Q: What does LAK on r2SCAN geometries give for an O atom (bonded to 1 In, 1 Ga and 2 Zn; 3.19 Å from the defect) at an O vacancy (charge 0; the missing O was bonded to 1 In and 3 Zn; nearest metals Zn at 1.5 Å, Zn at 1.7 Å, Zn at 1.8 Å, In at 2.3 Å and Zn at 3.3 Å) in amorphous multicomponent oxide with In, Ga and Zn cations in a mole ratio of 1:1:4 (remark: such values missed their lab check; a learned potential made the glass)?
A: The NQCC C_Q for ¹⁷O is 3.91 MHz.

Task: estimate the HSE06-D3(BJ)//r2SCAN+rVV10 result for the etch step (*O)2SiF2 + HBr(g) → (*O)SiBrF2 + *OH (HBr breaking the Si-O back bond; once the site has reacted with 1 HF) on amorphous SiO2 with 4.1 OH per nm² (at the Si that starts bonded to F at 1.57, F at 1.58, O at 1.60 and O at 1.61 Å, whose 1.61 Å bond breaks, 1.45 nm² cell) (remark: one patch of a glass that a learned potential made; one site of one small amorphous model; the surface is metastable, as it has a lower form).
Answer: computed energy gap E<sub>g</sub> of the thin slab with its surface states prior to the reaction 7.42 eV, pre-reaction highest occupied energy level of the slab with respect to vacuum -8.96 eV, pre-reaction lowest unoccupied energy level of the slab with respect to vacuum -1.54 eV, computed HOMO–LUMO gap of the thin slab at the transition state, including surface states 5.90 eV and computed post-reaction thin-slab bandgap (products adsorbed, surface states included) 7.47 eV

Q: What does ωB97M-V/SMD//B3LYP-D4 give for the aqueous cleavage of the Si-Si bond of Si(SiH3)(OH)2-SiH3 (a cluster model of silicon) by HO2⁻ (keeping its O-O bond) (3 further explicit waters, etchant at 1 mol/L, associative path) (remark: this method missed its lab check)?
A: The electronic energy of the pre-reaction complex with respect to the separated reactants is -77.2 kJ/mol, the electronic energy of the first transition state (Si-O bond formation) relative to the separated reactants is -50.3 kJ/mol, the electronic energy of the adduct intermediate relative to the separated reactants is -70.7 kJ/mol, the electronic energy of the second transition state relative to the separated reactants (Si-Si breaks and H transfer) is -47.4 kJ/mol and the ΔE<sub>elec</sub> of the product complex vs. separated reactants is -165.2 kJ/mol.

Task: estimate the DFT (r2SCAN) result for F<sub>O</sub> in hexagonal GeO<sub>2</sub> (charge -1, atom: O with 2 Ge at 1.73 to 1.86 Å, 2.7 Å from the defect).
Answer: ground-state partial charge on oxygen from Bader analysis -1.25 e and shift in the QTAIM atomic charge of O from its value in the defect-free crystal 0.01 e